DFT results

HSEsol+SOC gives the InNiPdY (1 1 0) surface (F-43m) (4.6 Å thick film) a DOS near E_F (about ±0.2 eV) of 0.350 states/eV per atom.

vdW-DF-cx predicts that the Hf2MgNi2 (1 0 0) surface (P4/mbm) (7.2 Å thick film) has a DOS near E_F (about ±0.2 eV) of 0.823 states/eV per atom.